## bare AlN(10-10), surface Al atom (bonded to 3 N, and to N of the adsorbate; level with the adsorbate-free surface's top heavy atom; one of 3 alike) beside the adsorbed product of the step Ti(NMe2)4 → Ti(NMe2)3* + NMe2*, coverage 1.08 per nm²
PBEsol ΔSCF on r2SCAN+rVV10 geometries results
remark: its lab check passed, but had no case like this; the product may have lower forms
Al 2p3/2 core-level shift with respect to the substrate line: 0.31 eV

## hydroxylated α-Al2O3(0001), with 5.1 terminal OH and 5.1 bridging OH per nm², surface Al atom (bonded to 3 O, and to Cl of the adsorbate; 1.7 Å below the adsorbate-free surface's top heavy atom) beside reacted SiMe3Cl (split into C3H9Si (on O) and Cl (on Al)), coverage 0.73 per nm²
HSE06 ΔSCF on r2SCAN+rVV10 geometries results
remark: its lab check passed, but had no case like this; other products may be lower
Al 2p3/2 core-level shift with respect to the substrate line: 0.33 eV